Simulation summary

Compound  Symmetry  System  Method  Result
V5Ru3  #123  -  DFT (r2SCAN)  C33 422.5 GPa; C44 94.00 GPa; Poisson's ratio (Voigt–Reuss–Hill average) 0.327; speed of sound (longitudinal, polycrystalline) 6.677 km/s; isotropic aggregate VS 3.385 km/s; θD from elastic constants 477.6 K
NbMoInC  #164  -  DFT-PBEsol  C33 299.3 GPa; C44 108.7 GPa; Poisson's ratio (Voigt–Reuss–Hill average) 0.268; speed of sound (longitudinal, polycrystalline) 5.913 km/s; isotropic aggregate VS 3.331 km/s; θD from elastic constants 448.4 K
ZrTiPt2Si2  #160  -  DFT-PBEsol  C33 283.5 GPa; C44 62.49 GPa; Poisson's ratio (Voigt–Reuss–Hill average) 0.322; speed of sound (longitudinal, polycrystalline) 5.383 km/s; isotropic aggregate VS 2.758 km/s; θD from elastic constants 353.6 K
Mo2CrNbN4  P-3m1  -  DFT-PBEsol  C33 799.4 GPa; C44 239.7 GPa; Poisson's ratio (Voigt–Reuss–Hill average) 0.236; speed of sound (longitudinal, polycrystalline) 8.885 km/s; isotropic aggregate VS 5.221 km/s; θD from elastic constants 811.7 K
Ti3Ni4  #139  -  DFT-PBEsol  C33 274.2 GPa; C44 78.37 GPa; Poisson's ratio (Voigt–Reuss–Hill average) 0.404
V2GaC MAX phase  -  -  DFT (r2SCAN)  C33 327.8 GPa; C44 152.7 GPa; Poisson's ratio (Voigt–Reuss–Hill average) 0.214; speed of sound (longitudinal, polycrystalline) 7.505 km/s; isotropic aggregate VS 4.526 km/s; θD from elastic constants 654.8 K
GaAlO3  #160  -  DFT-PBEsol  C33 376.8 GPa; C44 113.8 GPa; Poisson's ratio (Voigt–Reuss–Hill average) 0.295; speed of sound (longitudinal, polycrystalline) 8.374 km/s; isotropic aggregate VS 4.514 km/s; θD from elastic constants 706.2 K
Zr3MoC4  #139  -  DFT-PBEsol  C33 555.2 GPa; C44 159.3 GPa; Poisson's ratio (Voigt–Reuss–Hill average) 0.216; speed of sound (longitudinal, polycrystalline) 8.370 km/s; isotropic aggregate VS 5.035 km/s; θD from elastic constants 725.1 K
Ru2CuAl  P4/mmm  -  DFT (LDA)  C33 332.5 GPa; C44 186.4 GPa; Poisson's ratio (Voigt–Reuss–Hill average) 0.296; speed of sound (longitudinal, polycrystalline) 6.496 km/s; isotropic aggregate VS 3.497 km/s; θD from elastic constants 500.7 K
ScZr4TiSi4  #83  -  hybrid DFT (HSE06)  C33 227.0 GPa; C44 124.9 GPa; Poisson's ratio (Voigt–Reuss–Hill average) 0.268; speed of sound (longitudinal, polycrystalline) 6.801 km/s; isotropic aggregate VS 3.829 km/s; θD from elastic constants 482.9 K
FrKNaSb  #164  -  DFT-PBEsol  C33 11.20 GPa; C44 8.22 GPa; Poisson's ratio (Voigt–Reuss–Hill average) 0.234; speed of sound (longitudinal, polycrystalline) 2.307 km/s; isotropic aggregate VS 1.359 km/s; θD from elastic constants 129.3 K
chalcopyrite CuAlSe2  -  -  DFT-PBEsol  C33 99.01 GPa; C44 40.50 GPa; Poisson's ratio (Voigt–Reuss–Hill average) 0.323; speed of sound (longitudinal, polycrystalline) 4.828 km/s; isotropic aggregate VS 2.469 km/s; θD from elastic constants 297.3 K
Al5PtPd2  #139  using the Al5PtNi2 cell parameters  hybrid DFT (HSE06)  C33 255.2 GPa; C44 108.2 GPa; Poisson's ratio (Voigt–Reuss–Hill average) 0.345; speed of sound (longitudinal, polycrystalline) 6.256 km/s; isotropic aggregate VS 3.041 km/s; θD from elastic constants 429.7 K
CdZn3Se4  #115  -  DFT-PBEsol  C33 83.73 GPa; C44 32.73 GPa; Poisson's ratio (Voigt–Reuss–Hill average) 0.327; speed of sound (longitudinal, polycrystalline) 4.158 km/s; isotropic aggregate VS 2.109 km/s; θD from elastic constants 244.8 K
SrScIr2Ga2  #164  -  DFT-PBEsol  C33 106.0 GPa; C44 38.62 GPa; Poisson's ratio (Voigt–Reuss–Hill average) 0.289; speed of sound (longitudinal, polycrystalline) 3.963 km/s; isotropic aggregate VS 2.157 km/s; θD from elastic constants 264.7 K
Cs3Cl2Br  #187  -  DFT-PBEsol  C33 27.75 GPa; C44 8.27 GPa; Poisson's ratio (Voigt–Reuss–Hill average) 0.317; speed of sound (longitudinal, polycrystalline) 2.439 km/s; isotropic aggregate VS 1.262 km/s; θD from elastic constants 120.5 K